First-principles data

the TS of the ligand exchange Pt(CH<sub>3</sub>)Cl(CO)<sub>2</sub>(g) + Al(CH<sub>3</sub>)<sub>3</sub>(g) → Pt(CH<sub>3</sub>)<sub>2</sub>(CO)<sub>2</sub>(g) + Al(CH<sub>3</sub>)<sub>2</sub>Cl(g) (singlet pathway) was studied in ωB97X-D3(BJ), where its Pt···Cl separation in the bond undergoing cleavage equals 2.45 angstrom, its Pt–Cl Mayer BO (bond being broken) equals 0.46, its Al···C separation in the bond undergoing cleavage equals 2.04 angstrom, its Al–C Mayer BO (bond being broken) equals 0.84, its length of the forming Pt–C bond equals 2.59 angstrom and its Mayer's bond order for the nascent platinum-carbon bond equals 0.20.